* Zr at the Σ13 (31-40)[0001] symmetric tilt grain boundary in hcp Ru, 1 solute atom per 0.83 nm²: DFT (PBEsol) (remark: the same calculation in r2SCAN missed its lab check) solute binding energy at the most stable site relative to a substitutional site in bulk Ru, negative if bound -1.88 eV